Calculated properties

| Compound | Case | Method | Remark | Nearest-neighbor Ar-O distance (charge state +2) [Å] |
|---|---|---|---|---|
| A-type La2O3 | interstitial Ar | DD-RSH-CAM | the guest may have taken a host atom's site | 2.55 |